{"compound": "ordered In₀.₆₂₅Ga₀.₃₇₅As", "space_group": "Pmm2, No. 25", "system": "54% unlike-species pairs, Pmm2 ordering", "method": "SevenNet-l3i5 (machine-learned potential)", "total energy with respect to the Pmm2 configuration with 38% unlike-atom pairs [meV atom⁻¹]": -1.591}
{"compound": "ZrBaO₃", "space_group": "I4/mcm, No. 140", "system": "shear strain of +2.25% between the [100] and [001] directions", "method": "GW (G₀W₀@r2SCAN)", "calculated smallest valence-to-conduction band gap at the same k-point [eV]": 4.916, "median optical transition energy E_med [eV]": 10.05, "experiment": "unstrained ZrBaO3 (cubic perovskite, Pm-3m): smallest direct gap = 5.3 eV (Γ-Γ)"}
{"compound": "Cu₂Rh₄HfSi", "space_group": "P4/mmm, No. 123", "method": "DFT (r2SCAN)", "mass per unit volume [g/cm3]": 11.37, "average nearest-neighbor distance [Å]": 2.567, "lattice parameter a [Å]": 4.170, "lattice parameter c [Å]": 6.258, "mean first-shell distance at the Cu site [Å]": 2.718}
{"compound": "MoNbN₂", "space_group": "P-6m2, No. 187", "method": "DFT (r2SCAN)", "Debye temperature from elastic wave velocities [K]": 722.0}
{"compound": "Mo₂Sr₂CP₂", "space_group": "C2/m, No. 12", "system": "(100) in-plane biaxial strain of +2%, no out-of-plane cell relaxation", "method": "MACE-MPA-0 (machine-learned potential)", "E_strain [meV atom⁻¹]": 7.303, "average in-plane stress (σxx + σyy)/2 (tensile > 0) [GPa]": 2.693}
{"compound": "Ni₅Ti", "space_group": "Cmmm, No. 65", "method": "optB86b-vdW", "remark": "doubtful: it includes the strain energy of another functional's geometry", "formation energy from the elements [eV/atom]": -0.32}
{"compound": "Al₂Ga₂InP₅", "space_group": "I-4m2, No. 119", "system": "(001) in-plane biaxial strain of -4.5%, no out-of-plane cell relaxation", "method": "DFT-PBEsol", "lowest Γ-point phonon frequency excluding acoustic modes (imaginary reported as negative) [1/cm]": 51.67}
{"compound": "Rh₄TiHf₃Si₄", "space_group": "P-1, No. 2", "method": "hybrid DFT (HSE06)", "remark": "doubtful: it includes the strain energy of another functional's geometry", "formation energy from the elements [eV/atom]": -1.21}
{"compound": "Ru₂Si₃", "space_group": "P-4c2, No. 116", "system": "at the lattice parameters of Pt₂Si₃", "method": "hybrid DFT (HSE06)", "calculated smallest valence-to-conduction band gap at the same k-point [eV]": 0.511, "experiment": "unstrained Ru2Si3 (high-temperature, P-4c2): band gap = 0.44 eV (thermal gap)"}
{"compound": "MnIr", "space_group": "P4/mmm, No. 123", "system": "shear strain of +1.2% between the [110] and [001] directions", "method": "DFT-PBEsol", "average nearest-neighbor distance [Å]": 2.581, "minimum distance from Mn to its nearest neighbors [Å]": 2.581, "maximum distance from Mn to its first-shell neighbors [Å]": 2.660}
{"compound": "CoCd₆", "space_group": "R-3, No. 148", "method": "DFT-PBEsol", "lowest Γ-point phonon frequency excluding acoustic modes (imaginary reported as negative) [1/cm]": 63.97}
{"compound": "Cu₃Pd₂Co₂", "space_group": "Imm2, No. 44", "system": "[100] axis strained uniaxially by +1%", "method": "hybrid DFT (HSE06)", "calculated bandgap [eV]": 0.00}
{"compound": "Pb2TiSnO6", "space_group": "Pmm2", "method": "LDA+U", "CBM effective mass [m_e]": 0.59}
{"compound": "Ni₂Rh₅", "space_group": "I4/mmm, No. 139", "system": "at p = 4 GPa", "method": "DFT-PBEsol", "relative volume change [%]": -1.456}
{"compound": "NiMn₂Ge", "space_group": "P4/mmm, No. 123", "method": "DFT (LDA)", "remark": "without LO-TO splitting", "maximum zone-center phonon frequency (no LO-TO splitting) [1/cm]": 321}
{"compound": "Au₃V", "space_group": "Pm-3m, No. 221", "method": "hybrid DFT (HSE06)", "remark": "without LO-TO splitting", "maximum zone-center phonon frequency (no LO-TO splitting) [1/cm]": 169}